Computed values

[a learned potential, on a structure that it relaxed and DFT didn't] Pd₂Ag₂Al (I4/mmm, no. 139), partner: Fe(001), face: (0 0 1): work of adhesion to Fe(001) from a machine-learning potential (structure relaxed with the potential, not with DFT) = 3.09 J m⁻²